First-principles data

According to LDA, Mo₃Hf₂ (R3̄m) has a volume of 16.7 Å³ per atom.
At the r2SCAN level, Ag₂BaGeSSe₃ (P1) (remark: doubtful) shows a mean electron effective mass of 0.45 electron masses.
According to DD-RSH-CAM, ordered BeS₀.₅Se₀.₅ (I4̄2d) (-3% biaxial (100) strain at constant perpendicular cell length) has a theoretical smallest direct gap of 3.812 eV.
According to LAK, CrSrF₄ (I4/mcm) (ferromagnetic (101) planes stacked antiferromagnetically) has a theoretical smallest direct gap of 2.950 eV.
At the LDA level, C₆H₁₆Al₂Cl₄N₂ (P1̄) (ε_[010] = +1%, uniaxial) shows a theoretical band gap of 5.20 eV.
At the LDA level, Ir₂MgN₆ (Cmmm) (remark: doubtful: it includes the strain energy of another functional's geometry) shows a formation energy of 0.71 eV per atom.
According to EV93, C₁₀H₉N₃ (P1̄) (P = 1.5 GPa) has a theoretical band gap of 2.66 eV.
At the HSE12 level, NiFe₂ (P3̄m1) (remark: doubtful) shows a volume of 12.4 Å³ per atom.
At the TASK level, Sn₂AuAgPd₄ (P4/nmm) shows a reflectance at 589 nm of 55.43 %, a refractive index at 589 nm of 1.170, an extinction coefficient at 589 nm of 2.406, a refractive index at 193 nm of 1.609 and an extinction coefficient at 193 nm of 1.932.
According to r2SCAN+D3(BJ), C7H8Te (P21) has a density of 2.004 g/cm³, a mean distance to the nearest neighbour of 1.177 Å, a lattice constant a of 5.515 Å, a lattice constant b of 4.849 Å, a lattice constant c of 13.72 Å and a β of the conventional cell of 97.11 °.
In the lab, unstrained Al2Mo3C (β-Mn type, P4132) shows a = 6.863 Å (polycrystal). At the r2SCAN level, Al₂Mo₃C (P4₁32) (ε_[111] = -0.8%, uniaxial) shows a lattice constant a of 6.851 Å, a density of 7.309 g/cm³, a mean distance to the nearest neighbour of 2.280 Å, a shortest distance from Al to its first shell of neighbours of 2.545 Å and a mean transverse strain of 0.270 %.
At the PBEsol+SOC level, Al₅NAs₂Sb₂ (Cm) (P = 0.5 GPa) shows a density of states within about 0.2 eV of the Fermi level of 0.077 states/eV per atom.